Simulation summary

At the LAK on r²SCAN geometries level, a Zn atom (bonded to 4 O at 1.86 to 2.17 Å) in low-density a-InGaZnO4 (ρ = 5.24 g/cm³) (sample 2, generated by quenching, no defect introduced) (remark: such values missed their lab check; a learned potential made the glass) shows a quadrupole coupling C_Q of ⁶⁷Zn of -38.9 MHz.